We ran r²SCAN on P1 W1 (P-6m2) and found that its formation energy is -0.4 eV/atom.

We ran rev-vdW-DF2 on Cd3Ga8 (Immm) and found that its density of states within about 0.4 eV of the Fermi level is 0.364 states/eV per atom.

When Ag2 Bi1 Cu7 Sn2 (P3m1) is calculated with GGA-PBEsol (remark: doubtful: it includes the strain energy of another functional's geometry), the formation energy is 0.1 eV/atom.

We ran GGA-PBE on ordered ScGe0.5Si0.5 (Amm2) ((001)-plane biaxial strain: +0.5%) and found that its density of states within about 0.2 eV of the Fermi level is 0.508 states/eV per atom, its mean Fermi velocity is 4.396 10⁵ m/s, its energy relative to the unstrained cell is 0.708 meV/atom and its mean in-plane stress, positive in tension is 1.183 GPa.